Q: What does LAK give for W3MoSe8 (P63/mmc) (remark: doubtful: it includes the strain energy of another functional's geometry)?
A: The energy relative to the Pmm2 order is -0.594 meV/atom.

Task: estimate the PBEsol result for LiNbSO (P2221) (remark: doubtful: it includes the strain energy of another functional's geometry).
Answer: energy relative to the Pmm2 order 73.48 meV/atom

Q: What does GFN1-xTB (tight binding) give for orthorhombic Mo2S3Se (Pmn2_1) (remark: doubtful: it relaxed to a cell whose proportions differ from the given one's by over 8%)?
A: The energy relative to the Pmm2 order is -1.273 meV/atom.

Task: estimate the r2SCAN result for orthorhombic WMoO6 (tungsten molybdenum oxide) (Cmcm) (ordering with Cmcm symmetry, 100% of pairs unlike) (remark: doubtful: it includes the strain energy of another functional's geometry).
Answer: energy relative to the Pmm2 order 2.211 meV/atom

Task: estimate the PBE result for Sc2InGaN4 (C2).
Answer: energy relative to the Pmm2 order 3.493 meV/atom

Task: estimate the Stillinger-Weber (force field) result for orthorhombic CdHgSeTe (P222_1).
Answer: energy relative to the Pmm2 order 0.113 meV/atom

Task: estimate the PBE+U result for tetragonal Sr2HfTiO6 (strontium hafnium titanium oxide) (P4/mmm) (remark: doubtful: it includes the strain energy of another functional's geometry).
Answer: energy relative to the Pmm2 order -4.286 meV/atom

Task: estimate the SevenNet-l3i5 (machine-learned potential) result for Ga3AlSb4 (Amm2).
Answer: energy relative to the Pmm2 order 0.159 meV/atom